First-principles data

PdSi in P213, Ga substituting for Si, 1 in 16 | r2SCAN | substitution energy: -0.93 eV
Ga₃AlO₆ in R3, rhombohedral, substitutional Si impurity at the Al site, 1 in 4 | PBEsol | substitution energy: 2.93 eV